Computed values

CHGNet 0.3.0 (machine-learned potential) run on titanium gallium silicide TiGaSi (No. 63), uniaxial strain ε = +1.6% along [010] finished: strain energy = 0.687 meV atom⁻¹, longitudinal stress in uniaxial tension (+) or compression (−) = 0.830 GPa